Computed values

| formula | symmetry | case | functional | remark | result |
|---|---|---|---|---|---|
| TaNbCrRu | - | (110) film, about 11 Å thick | PBEsol | - | work function 4.6 eV |
| YbMgGe | Pnma | point defect H$_{i}$[0], 24 atoms/cell | MS-PBEl | - | density of states within about 0.4 eV of the Fermi level 0.245 states/eV per atom |
| YTaN$_2$O | Pmc2$_1$ | point defect v$_{O}$[0], pure-element reservoirs, 40-atom supercell | LDA | doubtful: it includes the strain energy of another functional's geometry | formation energy 6.1 eV |
| Ba$_2$YO$_3$F | P4/nmm | (100)-oriented surface, d$_{slab}$ = 8.7 Å | HSE06 | - | calculated band gap 3.7 eV |